Computed values

We ran HSEsol on the Mo6Ni7(10-11) surface (space group R-3m) (t_film = 4.0 Å) and found that its calculated E_gap is 0.00 eV. When the Mg2CdZnSe4(010) surface (space group Cm) (t_film = 8.3 Å) is calculated with r2SCAN, the ionization potential (IP) is 6.33 eV. We ran HISS on the Hg2ZnS3(100) surface (space group Cmc21) (t_film = 12.1 Å) and found that its calculated direct band gap is 2.353 eV. When the NbNi2Sn(110) surface (space group Fm-3m) (t_film = 13.0 Å) is calculated with HSE06, the E_vac − E_F is 4.62 eV. We ran PBEsol on a substitutional Ir impurity at the Rh site (Ir_{Rh}) in RhAsS (space group Pca21) (substitution level 1/8) and found that its energy of substitution is 0.17 eV. When Y4SiPTe2 (space group P2/m) is calculated with r2SCAN, the cell length a is 7.241 Å, the b lattice parameter is 4.181 Å and the lattice parameter c is 7.466 Å. We ran PET-OMat-S (machine-learned potential) on the bismuth oxysulfide(100) surface (space group Pnnm) (t_film = 5.7 Å) and found that its surface energy γ is 0.44 J m-2. We ran MS1 on the BaSrAg2Zn2(11-20) surface (space group P-3m1) (t_film = 9.2 Å) (remark: doubtful) and found that its N(E) within ~0.2 eV of E_F is 0.495 states/eV per atom.